| compound | symmetry | system | functional | remark | result |
|---|---|---|---|---|---|
| NiZrF₆ | R-3 | neutral vacant zirconium site (Va_Zr), 32-atom host supercell | optB88-vdW | - | calculated largest energy gap near the Fermi level 0.579 eV; calculated E_LUMO − E_HOMO 0.000 eV |
| Cr23C6 | Fm-3m | Mn substituting for Cr (3-fold site), 1 in 23 | MS-B86bl | doubtful: the cell isn't fully relaxed | energy of substitution -0.02 eV |
| Ir₄Sb₄Se₃S | R3 | - | PBEsol | - | atomic volume 19.3 Å3/atom |
| Ti₂NbRu₃ | - | film with its surfaces parallel to the (110) planes, approximately 9 Å thick, {110} in cubic notation, with iridium replacing the outermost ruthenium | HISS | - | density of electronic states g(E) within roughly 0.2 eV on either side of the Fermi level 0.374 states/eV per atom |
| MgSnP | R-3m | (10-11) slab, 7.6 Å slab | r2SCAN | - | calculated bandgap 0.00 eV |
| TiMoS2Se2 | Pm | neutral S vacancy (site 2 of 4), 24-atom cell, from the pure elements | PET-OMat-S (machine-learned potential) | doubtful: it includes the strain energy of another functional's geometry | formation enthalpy 3.17 eV |
| MgSnIn₄Se₈ | R3m | neutral vacant indium site (Va_In) (4-fold site), 28-atom host supercell | TM | - | density of electronic states g(E) within roughly 0.4 eV on either side of the Fermi level 0.103 states/eV per atom |
| Sr2PtH4 | I4/mmm | neutral H vacancy (12-fold site), 35-atom cell, from the pure elements | BEEF-vdW | doubtful: it includes the strain energy of another functional's geometry | formation enthalpy 0.46 eV |